Calculated properties

Formula, Symmetry, Method, Remark, net spin moment [μB per atom]
Cu₄KP₂, Cmmm, r2SCAN meta-GGA, -, 0.00
ThSmB₄C₄, P4/m, r2SCAN meta-GGA, 4f moments left out, 0.00